First-principles data

At the B1WC level, HgGa2SeTe3 (P1) shows a theoretical electronic band gap of 1.47 eV. According to LDA (VWN), trigonal Sn$_2$TiS$_2$Se$_4$ (P-3m1) (remark: doubtful: the gap is so narrow that the bands may be crossed or inverted) has a theoretical electronic band gap of 0.07 eV.